Calculated properties

| Formula | Symmetry | System | Method | Remark | Result |
|---|---|---|---|---|---|
| Sc2S3 | C2/c, no. 15 | neutral interstitial oxygen atom (O_i), 30-atom cell, Sc-rich | r²SCAN | - | defect formation enthalpy ΔHf -0.87 eV |
| ZnSnO3 | Pnc2, no. 30 | (010) surface, 7.8 Å film | HSE | - | E_surf 1.18 J/m2 |
| MgCd7Se4Te4 | P3m1 | neutral Se vacancy (site 1 of 4), 48-atom cell, from the pure elements | GGA-PBEsol | - | defect formation enthalpy ΔHf 2.71 eV |
| Ti2InN | - | thin (11-20)-oriented layer, about 9 Å thick (on the ordered crystal's own axes), with Sc for the outermost In | r²SCAN | - | near-Fermi-level density of states (DOS, window half-width ≈ 0.2 eV) 0.573 states/eV per atom; spin polarization near the Fermi level 5.42 %; maximum spin magnetic moment on a single atom 0.746 Bohr magnetons |
| Ti4CoAg | P4/mmm, no. 123 | (101) surface, 11.3 Å film | r²SCAN | - | average nearest-neighbour interatomic distance 2.636 Å; z_max − z_min of the slab's atomic positions 10.34 Å; separation of the closest pair of atoms 2.364 Å |
| HfTiNi2Ge4 | P4mm | neutral Ti interstitial, 32-atom cell, from the pure elements | optB88-vdW | doubtful: it includes the strain energy of another functional's geometry | defect formation enthalpy ΔHf 1.59 eV |
| Ir2Ni | I4/mmm, no. 139 | (001) surface, 21.6 Å film | r²SCAN | - | theoretical bandgap 0.00 eV |
| HfPt2Cu | I4/mmm, no. 139 | (100) surface, 4.0 Å film | r²SCAN | doubtful | near-Fermi-level density of states (DOS, window half-width ≈ 0.2 eV) 0.628 states/eV per atom |
| In4GaTe5 | Immm, no. 71 | (010) surface, 12.3 Å film | GGA-PBEsol | - | E_surf 0.21 J/m2 |
| HfTaSi2C4 | P3m1, no. 156 | - | r²SCAN | - | mean atomic volume 12.7 Å^3/atom |
| SrMg3Ag2 | P6/mmm, no. 191 | neutral interstitial hydrogen atom (H_i), 36-atom cell, from the pure elements | HSE | doubtful: it includes the strain energy of another functional's geometry | defect formation enthalpy ΔHf -0.40 eV |
| YAuIn | P31m, no. 157 | neutral yttrium vacancy (V_Y), 27-atom cell, from the pure elements | MACE-MPA-0 (machine-learned potential) | - | defect formation enthalpy ΔHf 2.84 eV |
| RhSbO4 | P21/c, no. 14 | - | GGA-PBEsol | - | polycrystalline transverse sound velocity 3.703 km/s; elastic Debye temperature θD 550.2 K |
| Mg2SiO4 | Fd-3m, no. 227 | copper at the silicon position (Cu_Si), 1 in 8 | r²SCAN | - | total magnetic moment per cell 3 Bohr magnetons; maximum spin magnetic moment on a single atom 1.118 Bohr magnetons |
| Sr2MnO3F | P4/nmm, no. 129 | (100) surface, 7.6 Å film | optB88-vdW | not the ground state | conduction band minimum below the vacuum level 3.27 eV |
| GaAl2BN4 | I-4, no. 82 | (100) surface, 10.6 Å film | r2SCAN+D3(BJ)-ATM | doubtful: a missing or small moment may come from starting with too little spin, or none | E_surf 5.22 J/m2 |
| Cs2AuAs | Cmcm, no. 63 | - | HSE | - | lattice constant a 11.17 Å; length of lattice vector b 7.873 Å; c lattice constant 6.865 Å; theoretical density 5.914 g/cc; average nearest-neighbour interatomic distance 3.117 Å; average distance from As to its 2 nearest neighbors 2.501 Å |
| RuCoNi2 | P-6m2, no. 187 | (11-20) surface, 7.6 Å film | HISS | doubtful: the run may have ended in a false, metastable or unconverged electronic or spin state | near-Fermi-level density of states (DOS, window half-width ≈ 0.2 eV) 0.239 states/eV per atom; spin polarization near the Fermi level 3.29 %; maximum spin magnetic moment on a single atom 2.083 Bohr magnetons |
| Zr2PtSi2Ge | Pmn21, no. 31 | - | HSE | - | theoretical bandgap 0.00 eV |
| TaNb2VN4 | P3m1 | - | HSE | doubtful: it includes the strain energy of another functional's geometry | formation energy from the elements -1.25 eV atom⁻¹ |
| K3Nb2BiO9 | P-3m1 | N substituting for O (next to 2 Nb), 1 in 18 | r²SCAN | - | theoretical width of the largest electronic gap close to EF 0.336 eV; theoretical E_LUMO − E_HOMO 0.000 eV |
| Zr6N2O | Pnnm, no. 58 | (001) surface, 9.7 Å film | HSE | - | near-Fermi-level density of states (DOS, window half-width ≈ 0.2 eV) 0.523 states/eV per atom |
| MgIn2As2 | P63/mmc, no. 194 | (11-20) surface, 8.1 Å film | HSE | - | theoretical bandgap 0.46 eV |
| Ga2BP3 | Cm, no. 8 | - | r²SCAN | - | mh* (harmonic average over directions) 0.260 m₀ |
| CrIr6Pd | P4/mmm, no. 123 | - | r²SCAN | - | near-Fermi-level density of states (DOS, window half-width ≈ 0.4 eV) 0.891 states/eV per atom; spin polarization near the Fermi level 15.32 %; maximum spin magnetic moment on a single atom 2.289 Bohr magnetons |
| Hf2ZrSSe3Te2 | Cm, no. 8 | - | optB88-vdW | doubtful: it includes the strain energy of another functional's geometry | energy of mixing ΔE_mix (reference states: Hf3SSe3Te2 and Zr3SSe3Te2, both in space group Cm) -0.481 meV atom⁻¹ |
| Ta2AgF12 | P-1, no. 2 | freestanding sheet, 2 layers | HSE12s | - | near-Fermi-level density of states (DOS, window half-width ≈ 0.2 eV) 0.375 states/eV per atom |
| CaLaS2 | P4/mmm, no. 123 | - | r2SCAN+SOC | - | near-Fermi-level density of states (DOS, window half-width ≈ 0.2 eV) 0.306 states/eV per atom; average vF 7.510 10⁵ m/s |
| AlSnS2 | R-3m, no. 166 | neutral aluminum antisite on the tin site (Al_Sn), 28-atom cell, from the pure elements | vdW-DF-C09 | doubtful: it includes the strain energy of another functional's geometry | defect formation enthalpy ΔHf 0.31 eV |
| Cr3Ir | Immm, no. 71 | - | rMS-RPBEl | - | near-Fermi-level density of states (DOS, window half-width ≈ 0.4 eV) 1.038 states/eV per atom |
| InSiTe3 | P-31m, no. 162 | - | r2SCAN+rVV10 | - | lattice constant a 7.095 Å; c lattice constant 7.232 Å |
| HfNb2IrO8 | Cmmm, no. 65 | (010) surface, 10.2 Å film | GGA-PBEsol | - | E_surf 0.80 J/m2 |